{"formula": "As5Te7I", "sg": "Cm", "case": "(10-1) surface, ending in Te over Te and Te, from the bulk band edges", "xc": "r2SCAN+rVV10", "ionization potential [eV]": 4.87}
{"formula": "BaSi4O9", "sg": "#150", "case": "(10-10) slab, O termination above SiO, from the bulk band edges", "xc": "HSE06 hybrid DFT", "ionization potential [eV]": 9.09}
{"formula": "GdNbO4", "sg": "I41/a", "case": "(101) surface, ending in GdO over O, from the bulk band edges", "xc": "HSE06 hybrid DFT", "ionization potential [eV]": 6.49}
{"formula": "half-Heusler VRuSb", "sg": "F-43m", "case": "(111) surface, ending in Sb over Ru, from the bulk band edges", "xc": "HSE06 hybrid DFT", "ionization potential [eV]": 4.95}